the reaction MoO2(CH3)F* → MoO2F* + CH3* on Mo(110) | rev-vdW-DF2 (remark: this method puts whole depositions too far uphill) | reaction energy E<sub>rxn</sub>, non-interacting separate adsorbates -0.57 eV
clean Ru(0001), reaction Hf(NMe2)4 → C8H23HfN4* + H* (by C-H scission; Hf(NMe2)4 = tetrakis(dimethylamido)hafnium) at a full inhibitor layer of butanal (bound by butanal → C4H7O* + ½ H2; 3.8 per nm²), 1.57 nm² periodic slab model | r2SCAN+rVV10 (remark: not checked against measurements; a product has no bond to the surface, and might desorb) | ΔE, separated reactants → adsorbed products 0.03 eV